First-principles data

formula	space group	case	functional	cell volume per atom [Å³/atom]
trigonal BaAlSiH	P3m1	biaxial ε∥ = -1%, (0001) plane	LDA	19.7